Calculated properties

[r2SCAN ΔSCF on r2SCAN+rVV10 geometries] bare Ge(100), with buckled dimers (p(2×2)), surface Ge atom (bonded to 3 Ge, and to N of the adsorbate; 0.5 Å below the adsorbate-free surface's top heavy atom) beside the adsorbed product of the step NH3 → NH2* + H* (NH3 dissociates at a bond to H), coverage 0.78 per nm² (remark: a 3p hole stands in for the 3d one; the product may have lower forms): Ge 3d5/2 binding energy (referenced to the vacuum level of the adsorbate-free surface, calibrated to one measured line) = 34.05 eV, germanium 3d5/2 core-electron binding energy shift (ΔCEBE) from the same level in the substrate = 0.25 eV, initial-state contribution to the Ge 3d5/2 core-level shift relative to the substrate peak = -0.02 eV, Ge 3d5/2 XPS shift due to final-state effects, measured from the substrate's own peak = 0.27 eV